optB88-vdW//r2SCAN+rVV10 run on dried amorphous SiO2, with strained, exposed Si and 1.4 free OH per nm², HfCl4 adsorbed on a full inhibitor layer of aniline (bound by aniline → C6H6N* + H*; 1.4 per nm²), 1.45 nm² cell (remark: not checked against measurements; one patch of a glass that a learned potential made; the slab has a lower form) finished: molecular adsorption energy (negative if bound) = -1.18 eV
HSE06 run on nitrogen substituting for oxygen in amorphous InGaZnO₄, fourfold O site in the pristine host, with Zn at 1.91 Å and In at 2.09, 2.18 and 2.27 Å (remark: a learned potential made the glass; not checked against measurements, and a related check on crystals missed; a single hole may be bound too weakly; one site in one model) finished: transition level below conduction band (+1/0) = 1.76 eV, transition level below conduction band (0/-1) = 1.22 eV, transition level above valence band (+1/0) = 0.89 eV, transition level above valence band (0/-1) = 1.43 eV
rev-vdW-DF2 run on the reaction Ru(C2H5)* + O* → Ru(C2H4)* + OH* on Ru(10-11) (remark: this method missed its lab check) finished: activation barrier from the separately adsorbed reactants = 0.97 eV
DD-PBE0 on HSE06 geometries run on diamond cubic Si [Fd-3m], Al on Si's site next to Zn on Si's site, charge 0, spin 1/2, about Cs symmetry, nucleus: Si with 1 Zn at 2.32 Å and 3 Si at 2.33 to 2.36 Å, 4.06 Å from the atom with the most spin (remark: the cell is far too small for this state; rough, as it's sensitive to the k-mesh; the isotropic part lacks core polarization) finished: isotropic ²⁹Si hyperfine coupling a = 9.09 MHz, axial ²⁹Si hyperfine coupling b (A∥ = a + 2b) = -1.41 MHz